Calculated properties

According to GGA-PBEsol, Sb substituting for Ni in NiWO4 [P2/c] (1 in 4) (remark: not the ground state) has a computed maximum bandgap in the neighbourhood of the Fermi energy of 0.338 eV and a computed energy separation between the highest filled and lowest empty states of 0.000 eV. Experiment gives undoped NiWO4 (wolframite, P2/c) a band gap of 2.97 eV.

According to r2SCAN meta-GGA, Pb4S3Se [Fmm2] has a computed maximum bandgap in the neighbourhood of the Fermi energy of 0.486 eV and a computed energy separation between the highest filled and lowest empty states of 0.486 eV.

At the HSE06 hybrid DFT level, ZrGe4SiN8 [R3m] shows a computed maximum bandgap in the neighbourhood of the Fermi energy of 2.719 eV and a computed energy separation between the highest filled and lowest empty states of 2.719 eV.

At the HSE06 hybrid DFT level, In_Ga (site 1 of 4) in Ga6P2As3Sb [Pmm2] (1/12 substitution) shows a computed maximum bandgap in the neighbourhood of the Fermi energy of 1.021 eV and a computed energy separation between the highest filled and lowest empty states of 1.021 eV.